DFT results

formula & system & functional & WBI of the Ga–As bond to the leaving group & IAO charge on the central Ga atom [e] & IAO charge on the leaving As [e] \\
\hline
the second transition state in the aqueous cleavage of the Ga-As bond of Ga(OH)2(H2O)-AsH2 (a cluster model of GaAs) by HF & no further explicit waters, etchant at 1 mol/L, a path on which the metal first binds the new group; at this point: 2 H transfers & ωB97M-V/SMD//B3LYP-D4 & 0.80 & 1.18 & 0.08 \\